{"compound": "Sr3SbCl3", "space_group": "Pm-3m", "method": "PBEsol", "ΔE_f [eV per atom]": -1.97}
{"compound": "YSc2N3", "space_group": "P-3m1", "method": "r2SCAN", "ΔE_f [eV per atom]": -2.10}
{"compound": "CsNaCl2", "space_group": "Cmcm", "method": "LDA", "remark": "doubtful: it includes the strain energy of another functional's geometry", "ΔE_f [eV per atom]": -2.05}
{"compound": "GeSb2S2Te2", "space_group": "Cm", "method": "r2SCAN", "ΔE_f [eV per atom]": -0.08}